Computed values

Within DFT (LDA), the GeSi2 (11-20) surface [P3m1] (hydrogen-terminated film, 7.8 Å thick) is found to have an ionization energy of 4.7 eV. the wurtzite mercury(II) sulfide (10-10) surface (7.2 Å thick film) was studied in DFT-r2SCAN, where its ionization energy equals 5.7 eV. In the lab, HgS (phase not stated) shows an ionisation energy of 5.9 eV (photoelectric threshold). Within rev-vdW-DF2, the (001) surface of karrooite (MgTi2O5) [Cmcm] (15.2 Å film) is found to have an ionization energy of 6.4 eV. Within DFT-PBE, the (10-10) surface of wurtzite InP [P63mc] (10.7 Å film) is found to have an ionization energy of 5.1 eV. Measurements on InP (F-43m) find an ionisation energy of 5.7 eV (photoemission threshold).